Zr4Sc3CsN8 [P3m1, #156]
functional: r2SCAN
modulus of elasticity in shear: 108 GPa
Young modulus: 270 GPa

NaMgAl2SbTe3 [Cm]
functional: r2SCAN+rVV10
modulus of elasticity in shear: 11 GPa
Young modulus: 31 GPa

NaYRu3Si3 [P4/nmm]
functional: r2SCAN
modulus of elasticity in shear: 53 GPa
Young modulus: 134 GPa

Au3K3Br8 [C2/c, #15]
functional: r2SCAN+rVV10
modulus of elasticity in shear: 6 GPa
Young modulus: 15 GPa

Cu2Co7FeTe2 [P3m1, #156]
functional: r2SCAN
modulus of elasticity in shear: 27 GPa
Young modulus: 70 GPa

CaThP2O8 [Pc, #7]
functional: r2SCAN
modulus of elasticity in shear: 57 GPa
Young modulus: 145 GPa

HfCoY2O6 [P21/c, #14]
functional: r2SCAN+U+rVV10
modulus of elasticity in shear: 72 GPa
Young modulus: 188 GPa

Li2BeZnGa2As4 [P-4m2]
functional: r2SCAN+rVV10
modulus of elasticity in shear: 52 GPa
Young modulus: 124 GPa

tetrarooseveltite (BiAsO4)
functional: r2SCAN
modulus of elasticity in shear: 43 GPa
Young modulus: 117 GPa

Ga2InOs [P42/mnm, #136]
functional: r2SCAN+rVV10
modulus of elasticity in shear: 71 GPa
Young modulus: 179 GPa

trippkeite (CuAs2O4)
functional: r2SCAN+U
modulus of elasticity in shear: 18 GPa
Young modulus: 46 GPa

Rh6Nb5Sb6 [Cm, #8]
functional: r2SCAN
modulus of elasticity in shear: 59 GPa
Young modulus: 156 GPa

TiGeSi10N16 [Pm, #6]
functional: r2SCAN
modulus of elasticity in shear: 107 GPa
Young modulus: 279 GPa

In2Si2O7 [C2/m, #12]
functional: r2SCAN
modulus of elasticity in shear: 69 GPa
Young modulus: 182 GPa

W3ZrN6 [P63/mcm, #193]
functional: r2SCAN
modulus of elasticity in shear: 139 GPa
Young modulus: 349 GPa

AcSn3 [P63/mmc]
functional: r2SCAN
modulus of elasticity in shear: 19 GPa
Young modulus: 50 GPa

Bi5Pt2La5 [P-3m1, #164]
functional: r2SCAN+D4
modulus of elasticity in shear: 28 GPa
Young modulus: 73 GPa

FeMo2B2 [P4/mbm, #127]
functional: LDA
modulus of elasticity in shear: 183 GPa
Young modulus: 465 GPa

GaNdSrO4 [P21/c, #14]
functional: r2SCAN
modulus of elasticity in shear: 52 GPa
Young modulus: 137 GPa

K4CaI6 [R-3c]
functional: r2SCAN+rVV10
modulus of elasticity in shear: 7 GPa
Young modulus: 19 GPa

Ba2P [R-3m, #166]
functional: r2SCAN
modulus of elasticity in shear: 6 GPa
Young modulus: 17 GPa

SnSbSe2S2 [P-3m1, #164]
functional: r2SCAN+rVV10
modulus of elasticity in shear: 18 GPa
Young modulus: 45 GPa

Ca7MoO7 [P4/nmm]
functional: r2SCAN
modulus of elasticity in shear: 82 GPa
Young modulus: 200 GPa

Zr2SiSe [Cmcm]
functional: r2SCAN
modulus of elasticity in shear: 59 GPa
Young modulus: 150 GPa

Hf4Y2BaSe12 [C2/m, #12]
functional: r2SCAN+rVV10
modulus of elasticity in shear: 21 GPa
Young modulus: 53 GPa

WTiC2 [R-3m, #166]
functional: r2SCAN
modulus of elasticity in shear: 230 GPa
Young modulus: 557 GPa

LiIrGa2 [Fm-3m]
functional: LDA
modulus of elasticity in shear: 44 GPa
Young modulus: 121 GPa

Sr4Al6O12Te [I-43m]
functional: r2SCAN
modulus of elasticity in shear: 39 GPa
Young modulus: 101 GPa

TaLu3O7 [C2221, #20]
functional: r2SCAN
modulus of elasticity in shear: 91 GPa
Young modulus: 230 GPa

Ti2BiN [Pmmn]
functional: r2SCAN
modulus of elasticity in shear: 28 GPa
Young modulus: 73 GPa

TiNi2Te2 [Pnma, #62]
functional: r2SCAN
modulus of elasticity in shear: 17 GPa
Young modulus: 43 GPa

W2TaC3 [P63/mmc, #194]
functional: r2SCAN
modulus of elasticity in shear: 216 GPa
Young modulus: 544 GPa